Calculated properties

Within PBE+U, Cr3P2O8 [P21/c, no. 14] is found to have a cell volume per atom of 12.4 A^3/atom.
Within MACE-MPA-0 (machine-learned potential), Ta2WCN2 [Pm, no. 6] (remark: doubtful: it relaxed to a cell whose proportions differ from the given one's by over 8%) is found to have a bulk modulus B of 273 GPa.